When an Ir-on-Cd substitution in zinc-blende CdS (space group F-43m) is calculated with DD-RSH-CAM, the distance from the Ir atom to its nearest neighbour, S (charge +3) is 2.20 Å, the displacement of the Ir atom from the lattice site (charge +3) is 0.03 Å, the distance from the Ir atom to its nearest neighbour, S (charge +2) is 2.24 Å, the displacement of the Ir atom from the lattice site (charge +2) is 0.09 Å, the distance from the Ir atom to its nearest neighbour, S (charge +1) is 2.29 Å and the displacement of the Ir atom from the lattice site (charge +1) is 0.01 Å.
We ran DFT-HSE06 on an Ir-on-Ge substitution in ordered GeSe0.25S0.75 (space group P-1) (an ordered alloy, on the 2i site with 2 S + 1 Se neighbours at a mean 2.48 Å) and found that its distance from the Ir atom to its nearest neighbour, S (charge -2) is 2.34 Å, its displacement of the Ir atom from the lattice site (charge -2) is 0.91 Å, its distance from the Ir atom to its nearest neighbour, S (charge -3) is 2.32 Å and its displacement of the Ir atom from the lattice site (charge -3) is 0.93 Å.